Task: estimate the DFT (PBEsol) result for IrCuAl (P3m1) (under 9 GPa pressure).
Answer: theoretical electronic band gap 0.00 eV

Q: What does revPBE give for VHfCN (P4/mmm)?
A: The theoretical electronic band gap is 0.00 eV.